Compound	Case	Theory	Remark	Change in the ferromagnetic slab's spin magnetic moment on monolayer formation [μB per molecule]
bare Ni(111)	ordered monolayer of the thiol C11H22S (R-SH → RS* + ½ H2, R = undec-10-enyl), 5.5 molecules per nm², 2 per cell	rev-vdW-DF2	not checked against measurements; uncertain by about 0.2 μB	-0.3